Calculated properties

Rb2LaYTe4 (space group P2/m) / MACE-MPA-0 (machine-learned potential) / formation energy: -1.5 eV per atom
Ba2Pt3Ga (space group Pmm2) / optB88-vdW (remark: doubtful: it includes the strain energy of another functional's geometry) / formation energy: -0.8 eV per atom